DFT results

When substitutional Au neighboring a Li interstitial in diamond cubic Si (space group Fd-3m, #227) (charge +1, spin 3/2, about C3v symmetry, nucleus: Au with 4 Si at 2.42 to 2.47 Å and 1 Li at 2.47 Å, part of the defect and with the most spin) is calculated with DD-PBE0 on HSE06 geometries (remark: transition-metal guests' couplings missed their lab check; the ground state is unsure; the orbital term is left out, and may be large), the A_iso(¹⁹⁷Au) is -19.3 MHz and the axial hyperfine constant b of the ¹⁹⁷Au nucleus (where A∥ = a + 2b) is 0.25 MHz.
We ran PBEsol on HSE06 geometries on an Au interstitial in 4H-SiC (space group P63mc, #186) (4H polytype, charge +2, spin 1/2, about Cs symmetry, nucleus: Au with 4 C at 2.04 to 2.38 Å and 1 Si at 2.31 Å, part of the defect, 2.1 Å from the atom with the most spin) (remark: transition-metal guests' couplings missed their lab check; rough, as it's sensitive to the k-mesh; the orbital term is left out, and may be large) and found that its A_iso(¹⁹⁷Au) is 4.25 MHz and its axial hyperfine constant b of the ¹⁹⁷Au nucleus (where A∥ = a + 2b) is 18.6 MHz.